## LiAl3SnSb2 in Imm2, #44, temperature: 300, carriers: holes, doping: 19
r2SCAN results
effective polar-optical-phonon (POP) energy: 35 meV
longitudinal modulus used as AMSET input: 98 GPa

## SiP in P42/m, #84, temperature: 300, carriers: holes, doping: 19
r2SCAN results
effective polar-optical-phonon (POP) energy: 40 meV
longitudinal modulus used as AMSET input: 114 GPa

## CsBiUO6 in Imma, #74, temperature: 900, bands: hse06, carriers: electrons, doping: 19
phonons at Γ and the response to a field (r2SCAN) results
effective polar-optical-phonon (POP) energy: 26 meV

## NaSrHgBi in P42/mmc, #131, temperature: 300, bands: hse06, carriers: holes, doping: 19
phonons at Γ and the response to a field (r2SCAN+rVV10) results
effective polar-optical-phonon (POP) energy: 8 meV

## CaBiTe4 in P-3m1, temperature: 600, bands: hse06, carriers: holes, doping: 19
phonons at Γ and the response to a field (r2SCAN) results
effective polar-optical-phonon (POP) energy: 16 meV

## Pb5Bi4Sn2Te13 in P-1, temperature: 600, bands: hse06, carriers: electrons, doping: 19
phonons at Γ and the response to a field (r2SCAN) results
effective polar-optical-phonon (POP) energy: 13 meV

## TlYO2 in R-3m, #166, temperature: 300, carriers: electrons, doping: 19
phonons at Γ and the response to a field (r2SCAN+rVV10) results
effective polar-optical-phonon (POP) energy: 31 meV

## NaCu3O2 in Ibam, #72, temperature: 900, bands: hse06, carriers: electrons, doping: 19
phonons at Γ and the response to a field (r2SCAN+U) results
effective polar-optical-phonon (POP) energy: 20 meV

## ThAl4C4 in I4/m, #87, temperature: 900, bands: hse06, carriers: electrons, doping: 19
phonons at Γ and the response to a field (r2SCAN) results
effective polar-optical-phonon (POP) energy: 35 meV

## β-Al2TiO5 in Cmcm, #63, temperature: 300, carriers: holes, doping: 19
r2SCAN results
effective polar-optical-phonon (POP) energy: 90 meV
longitudinal modulus used as AMSET input: 342 GPa

## β-As2Te3 in R-3m, #166, temperature: 300, bands: hse06, carriers: holes, doping: 19
phonons at Γ and the response to a field (r2SCAN+rVV10) results
effective polar-optical-phonon (POP) energy: 19 meV